Q: What does RPBE//r²SCAN+rVV10 give for the reaction Cl(surface) + HF(g) → F(surface) + HCl(g) on Cl-terminated Si(111) (one Cl per top Si atom) with 0.9 Cl per nm² replaced by F (simulation cell with a 1.15 nm² cross-section parallel to the surface) (remark: r2SCAN+rVV10 missed its lab check on metals)?
A: The avg. reaction energy, zero to current coverage is -0.34 eV.

Task: estimate the HSE06//r²SCAN+rVV10 result for the reaction O(surface) + 2 HBr(g) → 2 Br(surface) + H2O(g) on initially bare monoclinic HfO$_2$ ($\bar{1}$11) surface after exchanging 0.8 O nm⁻² for 2 Br apiece (simulation cell with a 1.31 nm² cross-section parallel to the surface) (remark: not checked against measurements).
Answer: avg. reaction energy, zero to current coverage -2.06 eV

Task: estimate the r²SCAN+rVV10 result for the reaction HF(g) → F(surface) + 1/2 H2(g) on clean Al(111) surface after uptake of 29.0 F atoms/nm² (simulation cell with a 0.83 nm² cross-section parallel to the surface) (remark: this method missed its lab check; a rebuilt layer, which a real surface needn't reach).
Answer: avg. reaction energy, zero to current coverage -2.14 eV

Q: What does HSE06//r²SCAN+rVV10 give for the reaction N(surface) + 3/2 F2(g) → 3 F(surface) + 1/2 N2(g) on initially bare β-Si3N4(10-10), after replacing 1.5 N per nm² by 3 F each (1.32 nm² cell) (remark: not checked against measurements; a rebuilt layer, which a real surface needn't reach)?
A: The avg. reaction energy, zero to current coverage is -15.15 eV.